1. Tl2Sn2S5 (C2/c): HSE06 theoretical lowest direct bandgap 2.19 eV, theoretical band gap with SOC 2.10 eV; vs measured: band gap = 1.17 eV
2. Y2SnI2 (R-3m): r2SCAN+rVV10 formation enthalpy -1.3 eV/atom
3. iridarsenite (IrAs2) (P2_1/c): r²SCAN net magnetization 0.0 Bohr magnetons per atom
4. In2SbAs (P-4m2), Zn on In's site: the study of a defect (r2SCAN+rVV10, against HSE06's band edges) mid-gap defect formation energy in the most favourable chemical-potential limit 0.35 eV
5. CsBC2F8 (P2_1/m): an optimally tuned hybrid (PBE-based, with a spin-orbit correction) theoretical difference between the minimum direct gap and the fundamental gap with the optimally tuned hybrid functional 0.13 eV
6. Ca11Al14O32 (C2), point defect Au_Al: the study of a defect (r2SCAN, against HSE06's band edges, with one trapped carrier's self-interaction removed) mid-gap defect formation energy in the most favourable chemical-potential limit 2.73 eV
7. CsScO2 (Fd-3m): r²SCAN r2SCAN electronic dielectric constant 3.10
8. LaNiRhGa2 (P4/nmm), (104) surface, no spin: r²SCAN surface energy σ 1.4 J m⁻²
9. Zr15GeO32 (P1): HSE06 theoretical band gap E_g 5.2 eV
10. Sr2BeO3 (Cmce): HSE06 theoretical band gap E_g 5.5 eV
11. Ni3Ir2 (I4/mmm): r2SCAN, from the Fermi surface average Drude plasma frequency 6.07 eV
12. spinel ZnGa2O4 (Fd-3m): G0W0 with spin-orbit coupling theoretical band gap E_g 5.0 eV
13. Hg2SeS (10-13) (P3m1): r2SCAN+rVV10 (remark: perhaps lowered by a distortion) surface energy σ 0.4 J m⁻²
14. LuGaO3 (P63cm): r2SCAN+rVV10 CBM effective mass 0.38 m₀
15. Ba2NiUO6 (Fm-3m), point defect Na_i: r2SCAN+U (remark: with one Ni atom pushed out of its site) insertion voltage for a single Na atom -1.33 V, effective volume of one added sodium atom 25.7 Å³
16. PbGa2O5 (Cmcm): r²SCAN energy of the self-trapped hole level above the valence band maximum 1.80 eV, E_ST (hole) 0.69 eV